Simulation summary

amorphous La0.7Al0.3O1.5 on 4H-SiC by dielectric-dependent PBE0 (remark: a learned potential made the glass) -> calculated energy gap of the insulator 5.51 eV